r2SCAN run on Pt-Ag-Cd compound Pt4Ag4Cd (I4/mmm) finished: V/N = 16.4 Å³/atom